Simulation summary

Zn4SeS3 [P-43m], Bi on S's site, an ordered alloy / DD-RSH-CAM (remark: this method missed its lab check on levels) / zero-phonon line for hole capture in charge state -1 2.04 eV / E_rel (h⁺ capture at q = -1) 0.45 eV / mean energy of the phonons coupled to hole capture by a centre of charge -1 25 meV / lower bound on the Huang–Rhys factor S for hole capture in charge state -1 18.3 / classical NMP hole-capture barrier (initial charge state -1) 1.40 eV / peak photon energy emitted if hole capture by the -1 charge state is radiative 1.59 eV
alpha-quartz GeO2 [P3121, trigonal], Si–Si complex (SiGe–SiGe), charge 0, C1 symmetry, local vibrational mode: the 7th highest of 16, shared by the defect's Si and Si, in a phonon gap / r²SCAN (remark: its lab check passed, but had no case like this) / Δω_harm (²⁸Si → ³⁰Si, both defect Si atoms) -15.8 cm^-1 / harmonic isotopic shift on replacing ¹⁶O with ¹⁸O at a site 1.62 Å from the defect's Si -6.4 cm^-1
gaseous Cu(acac)2, name: bis(acetylacetonato)copper / G0W0@ωB97X-D3(BJ)//ωB97X-D3(BJ) (remark: not checked against measurements) / ionisation energy of occupied level 49, counted from the highest, degenerate levels grouped 19.2 eV / ionisation energy of occupied level 50, counted from the highest, degenerate levels grouped 22.5 eV / ionisation energy of occupied level 51, counted from the highest, degenerate levels grouped 23.8 eV / ionisation energy of occupied level 52, counted from the highest, degenerate levels grouped 24.5 eV / ionisation energy of occupied level 53, counted from the highest, degenerate levels grouped 31.2 eV / ionisation energy of occupied level 54, counted from the highest, degenerate levels grouped 31.6 eV
Ga2O3 (amorphous), O atom (neighbours Ga at 1.89 Å (which has 4 O), Ga at 1.97 Å (4 O), Ga at 2.02 Å (4 O); 2.01 Å from the defect) at an O vacancy (charge +1; the missing O was bonded to 3 Ga; nearest metals Ga at 1.9 Å, Ga at 2.2 Å, Ga at 3.1 Å, Ga at 3.1 Å and Ga at 3.2 Å) / HSE06 on r²SCAN geometries (remark: a learned potential made the glass; this form is never the stable one in HSE06) / s contribution to the local spin moment in the PAW sphere 0.012 electrons / p component of the local spin magnetization in the PAW sphere 0.072 electrons
hydrogen-terminated germanium (111) with one Ge-H bond per top-layer atom, etch step (*Ge)GeHCl2 + H2O(g) → *GeH + GeHCl2(OH)(g) (H2O breaking the last Ge-Ge back bond), in-plane cell area of 1.25 nm² / transition-state theory on rev-vdW-DF2//r²SCAN+rVV10 (remark: r2SCAN+rVV10 missed its lab check on barriers) / log base 10 of the number of barrier crossings per second per open site from the gas at 25 °C and 1 Torr -23.4 / log base 10 of the number of barrier crossings per second per open site from the gas at 250 °C and 1 Torr -12.5 / log base 10 of the number of barrier crossings per second per open site from the gas at 600 °C and 1 Torr -6.6 / log10 of the forward rate constant (s⁻¹) at 25 °C, starting from the adsorbed reactant -18.1 / log10 of the forward rate constant (s⁻¹) at 250 °C, starting from the adsorbed reactant -5.9
CH3 adsorbed on Si-terminated tetragonal WSi2(112) precovered with 4.8 CH3 per nm², A = 1.24 nm² / rev-vdW-DF2 / net adsorbate charge (Bader partitioning of the electron density) -0.64 e / work function change upon adsorption, ΔΦ 0.02 eV / ω_max of the adsorbate (harmonic) 3052 cm^-1
bare Co(0001), Cl atom (bonded to W, and to Co of the surface) of intact adsorbed WCl5, coverage 1.19 per nm² / PBEsol ΔSCF on r²SCAN+rVV10 geometries (remark: its lab check passed, but had no case like this) / Cl 2p3/2 BE (vs. E_F, one-point calibration to experiment) 198.82 eV
Si-I, Te–C complex (Te_Si–C_i), overall spin moment 1 μB when the defect charge is +1, 0 μB when it is 0 / HSE06 / ε(0/+) − E_v 0.59 eV / E_c − ε(0/+) 0.55 eV
an O vacancy with added NH near the interface of amorphous Al2O3 on amorphous InGaZnO4, 1.5 Å into the amorphous InGaZnO4 from interface 1 / r²SCAN (remark: one site in one model; the passivant doesn't stay bonded at the defect; this method missed its lab check) / oxygen-hydrogen bond length, charge state +6 0.970 Å / harmonic O-H stretch frequency at charge +6 3688 cm^-1 / anharmonic O-H stretch wavenumber, charge state +6 3516 cm^-1 / harmonic O–deuterium stretch wavenumber, q = +6 2685 cm^-1 / anharmonic O-D stretching frequency, charge state +6 2593 cm^-1
bare (10-10) face of GaN, C atom (bonded to H, 2 C and Pt) of intact adsorbed Pt(MeCp)Me3, coverage = 1.01/nm2 / r²SCAN+rVV10 (remark: partly dissociated, with a bond stretched by over 18%; at best metastable, as a reacted form is lower) / C-H bond distance 1.09 Å / shortest C-C bond distance 1.40 Å / longest C-C bond distance 1.48 Å / C-Pt bond distance 2.38 Å / vertical distance above the highest heavy atom of the adsorbate-free surface 2.0 Å
a 6-atom Bi cluster on β-Si3N4(10-10) with 4.5 NH2 and 4.5 NH per nm², lowest heaped or upright form / r²SCAN+rVV10 / shortest Bi-Bi distance in the cluster 3.00 Å / shortest bond length to surface H 3.04 Å / overall charge state of the cluster from Bader charge analysis 0.08 e / Hirshfeld-partitioned net spin moment on the supported cluster 0.0 μB / cluster adhesion energy referenced to the unrelaxed gas-phase cluster in its supported shape (positive means bound) 1.04 eV
cubic SrTiO3 (Pm-3m) containing 6.2×10²⁰ cm⁻³ substitutional Nb on Ti sites (3.7% site fraction), regularly spaced neutral dopants, constrained to the pristine r2SCAN cell / r²SCAN (remark: the same calculation in HSE06 missed its lab check; forms that distort the whole host were lower) / spin-orbit correction to the optical effective mass m*_opt in a rigid-band model of the pristine host at equal electron density 2 %
F_O in amorphous In-Ga-Zn-O (In:Ga:Zn = 1:3:2), relative to half a molecule each of F2 and O2, electron chemical potential at the CBM, O site with original nearest neighbours Ga at 1.86, 1.89 Å and In at 2.19 Å / DD-PBE0 (remark: a learned potential made the glass; not checked against measurements; one site in one model) / ΔE_f (charge +1) 0.22 eV
cubic ZnS (F-43m) with In on 3.12% of the Zn sites (8.0×10²⁰ cm⁻³), periodic array of neutral dopants, at the undoped r2SCAN lattice, no spin-orbit coupling / LAK on r²SCAN geometries (remark: not checked against measurements; the conduction band edge is ill-defined) / majority-spin energy shift due to doping of the lowest-lying state of the split conduction band bottom -0.715 eV / percentage spectral weight in the lowest-lying majority-spin level of the split conduction band bottom 36 % / dopant-induced energy shift of the second-lowest level arising from conduction-band-edge splitting in the majority-spin channel 0.212 eV / spectral weight of the second-lowest level into which the conduction band edge splits, majority spin 63 %
N vacancy with 2 H atoms added near the interface between Al2O3 and Al0.25Ga0.75N(0001), d = 1.5 Å into Al0.25Ga0.75N, interface 1: Ga-polar Al0.25Ga0.75N(0001)/Al2O3 / r²SCAN (remark: one site in one model; the defect moves or rebonds away from this site; includes a wider rearrangement of the stack; a lower state of another sort isn't counted; an unsure charge correction; the passivant doesn't stay bonded at the defect; its depth differs with its charge; not checked against measurements) / binding energy (positive if bound) relative to 2 separate atoms of interstitial H 5.0 Å into the Al0.25Ga0.75N (Fermi level at the VBM of Al0.25Ga0.75N) 1.01 eV
initially bare amorphous HfO2, then modified (added HF: 0.8 per nm²), recoil ejection of HfF from the surface, kick along the outward normal to the group HfF as a whole, which has 5 Hf-O bonds to the surface and whose Hf lies 2.00 Å below the highest atom, 1.19 nm² cell at 0 K, one trajectory after a recoil of 27.29 eV, the departing fragment being the kicked atoms with any ligands that hung on them, less any that have broken away / r²SCAN molecular dynamics (remark: a learned potential made the glass) / m_sph of the departing fragment at t = 10.3 fs 0.00 μB / m_sph of the departing fragment at t = 20.8 fs 0.00 μB / m_sph of the departing fragment at t = 31.3 fs 0.00 μB / m_sph of the departing fragment at t = 44.8 fs 0.00 μB / m_sph of the departing fragment at t = 58.3 fs 0.00 μB / m_sph of the departing fragment at t = 73.3 fs 0.00 μB
bare Al(111) substrate, ordered monolayer of the alcohol C12H26O (R-OH → RO* + ½ H2, R = dodecyl), surface density 3.63 molecules per nm², 1 in each cell / r²SCAN+rVV10 on rev-vdW-DF2 geometries (remark: not checked against measurements; a thicker slab binds a little more weakly) / average reaction energy per adsorbate (uncoated surface and gas as reference, negative = favourable) -1.94 eV
TiRu [Pm-3m, cubic], Ti-site Ni (NiTi), chemical-potential range limited by precipitation of the pure elements or by vacancies forming spontaneously, without other compounds as competing phases / RPBE on r²SCAN geometries (remark: not checked against measurements) / Ni impurity formation energy in the Ru-rich limit, referenced to bulk Ni 0.61 eV / Ni impurity formation energy in the Ti-rich limit, referenced to bulk Ni 2.09 eV
the reaction Mo(NH3)(PF3)2* → Mo(PF3)2* + NH3* on Mo/N-terminated β-Mo2N(001) / rev-vdW-DF2 / Mo–N distance in the transition state, breaking bond 2.56 Å / magnitude of the TS imaginary frequency with the slab atoms held fixed 151 cm^-1 / net Bader charge of the adsorbate at the transition state -0.41 e / ZPE correction to E_a,fwd -0.03 eV
the transition state of the gas-phase ligand exchange Rh(EtCp)(CO)2 + AlH3 → RhH(CO)2 + AlH2(EtCp), singlet path, step 2 of 2 / ωB97X-D3(BJ) / r(Al–C) for the bond made in the reaction 2.04 Å / Mayer bond order of the Al–C bond formed in the reaction 0.91
clean monoclinic ZrO2(-111) surface, W atom (bonded to 6 F, and to O of the surface) of intact adsorbed WF6, coverage = 0.75/nm2 / r²SCAN on r²SCAN+rVV10 geometries (remark: at best metastable, as a reacted form is lower; less sure, as electrons probably drifted into a level that the hole pulls down) / Bader charge of W with the core hole (hole charge included) 3.11 e / extra electrons in the adsorbate's Bader volumes with the core hole relative to the ground state (overestimate of charge transfer) 0.64
unpassivated TiN(111) terminated by Ti, etch step CH3F(g) → CH3 (on 3 Ti) + F (on 3 Ti) (CH3F breaking its C-F bond), cell area 0.93 nm² / r²SCAN+rVV10 (remark: not checked against measurements; r2SCAN+rVV10's magnetism here may be an artefact) / energy of the transition state relative to the isolated reactants -0.25 eV
WC [P-6m2, hexagonal], WC structure, uniaxial tensile stress along [0001] superimposed on a constant 8 GPa hydrostatic pressure, stress and strain measured from the pressurized state / r²SCAN (remark: past the first instability in r2SCAN) / true tensile stress at 30% strain 118.9 GPa / true tensile stress at 32.5% strain 117.3 GPa / true tensile stress at 35% strain 114.5 GPa
a-InGaZnO (In:Ga:Zn = 10:1:1), Ga atom (bonded to 4 O; to 5 O without the defect; 3.91 Å from the defect) at an O vacancy (charge +2; the missing O was bonded to 3 In and 1 Ga; nearest metals Ga at 2.2 Å, In at 2.3 Å, In at 2.8 Å and Ga at 3.9 Å) / LAK on r²SCAN geometries (remark: such values missed their lab check; a learned potential made the glass; includes a lasting rearrangement of the glass) / gallium-71 quadrupolar coupling C_Q -20.7 MHz
monolayer GaSe-type AlSe on a polar monolayer of α-In2Se3-type Ga2Se3, 1×1 on 1×1 cells, the polar layer strained to fit, the polar layer's dipole towards GaSe-type AlSe, which lies on its fourfold side / rev-vdW-DF2 (remark: not checked against measurements) / VBM energy with the top-side vacuum level set to zero -4.906 eV / conduction band minimum relative to the top vacuum level -4.127 eV
silicon interfacial diffusion at the coincidence-lattice interface of Rh(111) against Al-terminated Al2O3(0001) in its α phase, 3:1 coincidence cell, rotation angle 30°, Al2O3 strained by -2.2% and -2.2% / RPBE (remark: the same calculation in r2SCAN missed its lab check; an idealized interface; the cell's two interfaces act on each other across the thin layer) / Q along [-101] (formation + migration) 1.88 eV / Q along [1-21] (formation + migration) 1.88 eV / activation energy in the easiest direction minus the bulk value -0.74 eV / segregation-corrected activation energy difference, Q_gb + E_seg − Q_bulk (easiest direction) -1.20 eV
3C-SiC [F-43m, cubic], Si-site Fe (FeSi), 3C polytype, charge 0, spin 2, about C3v symmetry, nucleus: Si with 4 C at 1.88 to 1.89 Å, 3.07 Å from the atom with the most spin, mean of 3 alike / HSE06 (remark: may be spin-contaminated; the isotropic part lacks core polarization) / ²⁹Si a_iso -3.70 MHz / ²⁹Si anisotropic hyperfine parameter b (with A∥ = a + 2b) -0.49 MHz
BN [F-43m, cubic], H in an interstitial position (H_i), charge 0, C3v symmetry, local vibrational mode: the only one, mainly a stretch of N-H / PBEsol at r²SCAN's lattice (remark: rough, as the stretch pulls hard on its neighbours) / harmonic vibrational frequency (96-site supercell, single k-point) 2952 cm^-1
reaction Al(C2H5)Cl* → Al(C2H5)* + Cl* on Al-terminated D023-ZrAl3(110) / optB88-vdW//rev-vdW-DF2 (remark: this method puts whole depositions too far uphill) / ΔE_rxn (species adsorbed separately) -0.02 eV
amorphous oxide of In and Zn in the atomic ratio 5:1, O atom (bonded to 3 In and 1 Zn; 3.98 Å from the defect) at interstitial H (charge +1; as a hydroxyl; nearest metals Zn at 2.5 Å, In at 2.6 Å, In at 2.6 Å, In at 3.0 Å and Zn at 3.2 Å) / r²SCAN (remark: not checked against measurements; a learned potential made the glass; without the cell's charged background, about 0.2 eV higher per unit of positive charge; with the core hole its sign may differ) / initial-state O 1s core-level binding energy shift relative to the O average in the defect-free film 0.19 eV / initial-state contribution to the O 1s binding energy shift, referenced to the same atom with no defect present 0.04 eV
alpha-quartz SiO2, Sn–H complex (Sn_Si–H_i), global-minimum configuration found for each charge state / HSE06 (remark: the supercell may bias an open shell's anisotropy; not checked against measurements) / P_min (q = 0), lowest principal value of the elastic dipole tensor P_ij (P > 0 for expansion) 3.6 eV / intermediate eigenvalue of the elastic dipole tensor in charge state 0 (positive for lattice expansion) 5.5 eV / P_1 in the 0 charge state (elastic dipole principal values ordered P_1 ≥ P_2 ≥ P_3, positive for dilatation of the crystal) 10.6 eV
theta-Al2O3 [C2/m], Hf on Al's site next to N on O's site, charge -1, spin 1/2, on the Al site with 6 O at a mean 1.93 Å and the O site with 4 Al at a mean 1.93 Å, about Cs symmetry, nucleus: Al with 6 O at 1.83 to 2.02 Å, 4.44 Å from the atom with the most spin / DD-PBE0 on HSE06 geometries / ²⁷Al C_Q -5.16 MHz / spin density integrated over the atom's Voronoi cell 0.008 electrons